TiGeO4 (space group P21/c), (001) surface, 4.9 Å film
functional: AM05
remark: doubtful: it includes the strain energy of another functional's geometry
γ_surf: 0.99 J/m2

Au2Pd2V (space group I4/mmm), (110)-oriented surface, 3.9 Å thick film
functional: HSE06 hybrid DFT
remark: doubtful: it includes the strain energy of another functional's geometry
γ_surf: 1.48 J/m2

Ga2Ca3Ge4 (space group C2/m), (010)-oriented surface, 6.1 Å thick film
functional: HSE06 hybrid DFT
remark: doubtful: it includes the strain energy of another functional's geometry
γ_surf: 0.85 J/m2

AgAuPdCa (space group I-4m2), (100)-oriented surface, 6.3 Å thick film
functional: DFT (PBEsol)
γ_surf: 1.00 J/m2